Calculated properties

According to DFT-r2SCAN, Ir4In4AlB (C2/m) (remark: doubtful: the cell and its end members may not have kept one structure) has a mixing energy relative to Ir2In2B and Ir2In2Al in the Immm structure of -25.28 meV per atom.